{"formula": "monoclinic NbO₆Sr₂V", "sg": "#12", "case": "spins alternating (010) planes", "xc": "DFT-HSE06", "remark": "doubtful: it includes the strain energy of another functional's geometry", "energy difference E − EFM (reference initialized as FM) [meV per V atom]": -81.51}
{"formula": "monoclinic GeNiSiZr₂", "sg": "#12", "case": "-2.4% biaxial strain in the (001) plane", "xc": "DFT-HSE06", "calculated bandgap energy [eV]": 0.00}
{"formula": "triclinic C₆H₈Ga₂O₄", "sg": "#2", "xc": "SevenNet-l3i5+D3(BJ) (machine-learned potential)", "atomic volume [Å^3/atom]": 9.9}
{"formula": "rhombohedral Li₂Lu₂PbPd₂Si", "sg": "#160", "xc": "DFT-PBEsol", "reciprocal of the direction-averaged inverse hole effective mass [mₑ]": 0.228, "GH [GPa]": 44.76, "aggregate Young's modulus Y (VRH) [GPa]": 116.3, "c11 [GPa]": 171.0, "c12 [GPa]": 68.27}